First-principles data

At the r²SCAN+rVV10 level, B replacing S (BS) in triclinic Ge4Se3S (P-1, triclinic) (ordered phase of the alloy) shows a distance from the B atom to its nearest neighbour, Ge (charge +1) of 2.03 Å, a displacement of the B atom from the lattice site (charge +1) of 1.16 Å, a distance from the B atom to its nearest neighbour, Ge (charge -1) of 2.12 Å, a displacement of the B atom from the lattice site (charge -1) of 0.22 Å, a distance from the B atom to its nearest neighbour, Ge (charge -2) of 2.12 Å and a displacement of the B atom from the lattice site (charge -2) of 0.20 Å.

At the DD-RSH-CAM level, B replacing O (BO) in quartz-type germanium(IV) oxide shows a distance from the B atom to its nearest neighbour, Ge (charge -3) of 1.88 Å and a displacement of the B atom from the lattice site (charge -3) of 0.36 Å.